1. CuCo₅Sc₆ (Immm, #71): r2SCAN volume magnetization μ0M 0.14 T, P(EF) 38 %